Calculated properties

AlSe monolayer with the GaSe structure on polar monolayer Ga$_{2}$Se$_{3}$ with the α-In$_{2}$Se$_{3}$ structure, with 1×1 on 1×1 cells and the polar layer strained to fit, dipole of the polar layer oriented away from GaSe-type AlSe, placed on its sixfold side by r2SCAN+rVV10 (remark: not checked against measurements) => valence band offset (GaSe-type AlSe's edge minus the polar layer's) 0.253 eV, valence band edge of GaSe-type AlSe relative to the vacuum below the polar layer -4.745 eV, conduction band offset (GaSe-type AlSe's edge minus the polar layer's) 1.001 eV, conduction band edge of GaSe-type AlSe relative to the vacuum below the polar layer -2.564 eV
PtSe$_{2}$/CuGaP$_{2}$Se$_{6}$ heterostructure (monolayer on polar monolayer), commensurate √3×√3/1×1 stack, 30° relative rotation, matching strain applied to the polar layer, its dipole moment directed away from PtSe$_{2}$, which faces its copper-free side by optB86b-vdW (remark: not checked against measurements) => valence band offset (PtSe$_{2}$ VBM minus polar-layer VBM) 0.332 eV, PtSe$_{2}$ VBM vs. vacuum below the polar layer -5.287 eV, CBO (PtSe$_{2}$ CBM minus polar-layer CBM) 0.754 eV, conduction band minimum of PtSe$_{2}$ relative to the vacuum level below the polar layer -4.024 eV
monolayer GaSe-type AlSe on a polar monolayer of CuInP2Se6, √3×√3 on 1×1 cells, rotated by 30°, the polar layer strained to fit, the polar layer's dipole towards GaSe-type AlSe, which lies on its side with the Cu by HSE06 on r2SCAN+rVV10 geometries (remark: not checked against measurements) => valence band offset (GaSe-type AlSe's edge minus the polar layer's) -0.107 eV, valence band edge of GaSe-type AlSe relative to the vacuum below the polar layer -6.618 eV, conduction band offset (GaSe-type AlSe's edge minus the polar layer's) 0.398 eV, conduction band edge of GaSe-type AlSe relative to the vacuum below the polar layer -4.090 eV